Computed values

Compound  Case  Functional  Remark  Result
neutral O atom interacting with a neutral Te atom in vacuum  lowest electronic state found, spin-unrestricted  scalar-relativistic r2SCAN  -  difference between the numbers of majority- and minority-spin electrons at 0.5 Å 2; difference between the numbers of majority- and minority-spin electrons at 0.6 Å 0.00; difference between the numbers of majority- and minority-spin electrons at 0.7 Å 0.00; difference between the numbers of majority- and minority-spin electrons at 0.8 Å 0.00; difference between the numbers of majority- and minority-spin electrons at 0.9 Å 2; difference between the numbers of majority- and minority-spin electrons at 1 Å 2
an isolated pair of neutral Na and Cd atoms  lowest electronic state found, spin-unrestricted  scalar-relativistic ωB97M-V  unlike r2SCAN's  difference between the numbers of majority- and minority-spin electrons at 0.8 Å 1
neutral Ti atom interacting with a neutral Ge atom in vacuum  lowest electronic state found, spin-unrestricted  scalar-relativistic r2SCAN  -  difference between the numbers of majority- and minority-spin electrons at 0.3 Å 0.00; difference between the numbers of majority- and minority-spin electrons at 0.35 Å 0.00; difference between the numbers of majority- and minority-spin electrons at 0.4 Å 0.00; difference between the numbers of majority- and minority-spin electrons at 0.45 Å 2; difference between the numbers of majority- and minority-spin electrons at 0.5 Å 2; difference between the numbers of majority- and minority-spin electrons at 0.6 Å 2
neutral Al atom interacting with a neutral Si atom in vacuum  lowest electronic state found, spin-unrestricted  scalar-relativistic LDA  unlike r2SCAN's  difference between the numbers of majority- and minority-spin electrons at 0.15 Å 3
neutral Zn atom interacting with a neutral Lu atom in vacuum  lowest electronic state found, spin-unrestricted  scalar-relativistic r2SCAN  -  difference between the numbers of majority- and minority-spin electrons at 1.4 Å 3; difference between the numbers of majority- and minority-spin electrons at 1.5 Å 3; difference between the numbers of majority- and minority-spin electrons at 1.6 Å 3; difference between the numbers of majority- and minority-spin electrons at 1.8 Å 3; difference between the numbers of majority- and minority-spin electrons at 2 Å 3; difference between the numbers of majority- and minority-spin electrons at 2.6 Å 1
neutral Mo atom interacting with a neutral In atom in vacuum  lowest electronic state found, spin-unrestricted  scalar-relativistic r2SCAN  -  difference between the numbers of majority- and minority-spin electrons at 1.4 Å 1; difference between the numbers of majority- and minority-spin electrons at 1.5 Å 3; difference between the numbers of majority- and minority-spin electrons at 1.6 Å 3; difference between the numbers of majority- and minority-spin electrons at 1.8 Å 3; difference between the numbers of majority- and minority-spin electrons at 2 Å 5; difference between the numbers of majority- and minority-spin electrons at 2.6 Å 5
neutral Fe atom interacting with a neutral Hg atom in vacuum  lowest electronic state found, spin-unrestricted  scalar-relativistic Hartree-Fock  unlike r2SCAN's  difference between the numbers of majority- and minority-spin electrons at 0.6 Å 2; difference between the numbers of majority- and minority-spin electrons at 0.7 Å 2; difference between the numbers of majority- and minority-spin electrons at 0.8 Å 2; difference between the numbers of majority- and minority-spin electrons at 0.9 Å 2; difference between the numbers of majority- and minority-spin electrons at 1 Å 4; difference between the numbers of majority- and minority-spin electrons at 1.3 Å 6
neutral Ca atom interacting with a neutral Fe atom in vacuum  lowest electronic state found, spin-unrestricted  scalar-relativistic r2SCAN  spin-contaminated, so the true ground state's may differ  difference between the numbers of majority- and minority-spin electrons at 2 Å 2
neutral Na atom interacting with a neutral Fe atom in vacuum  lowest electronic state found, spin-unrestricted  scalar-relativistic r2SCAN  -  difference between the numbers of majority- and minority-spin electrons at 0.15 Å 1; difference between the numbers of majority- and minority-spin electrons at 0.2 Å 1; difference between the numbers of majority- and minority-spin electrons at 0.25 Å 1; difference between the numbers of majority- and minority-spin electrons at 0.3 Å 1; difference between the numbers of majority- and minority-spin electrons at 0.35 Å 1; difference between the numbers of majority- and minority-spin electrons at 0.4 Å 1
an isolated pair of neutral Mo and Hf atoms  lowest electronic state found, spin-unrestricted  scalar-relativistic PBE0  unlike r2SCAN's  difference between the numbers of majority- and minority-spin electrons at 1.6 Å 0.00
Ir + Ir system (two neutral atoms in free space)  lowest electronic state found, spin-unrestricted  scalar-relativistic LDA  unlike r2SCAN's  difference between the numbers of majority- and minority-spin electrons at 0.9 Å 2; difference between the numbers of majority- and minority-spin electrons at 1.8 Å 0.00
neutral Li atom interacting with a neutral Tl atom in vacuum  lowest electronic state found, spin-unrestricted  scalar-relativistic r2SCAN  -  difference between the numbers of majority- and minority-spin electrons at 1.5 Å 2; difference between the numbers of majority- and minority-spin electrons at 1.6 Å 2; difference between the numbers of majority- and minority-spin electrons at 1.8 Å 2; difference between the numbers of majority- and minority-spin electrons at 2 Å 2; difference between the numbers of majority- and minority-spin electrons at 2.2 Å 2; difference between the numbers of majority- and minority-spin electrons at 2.4 Å 2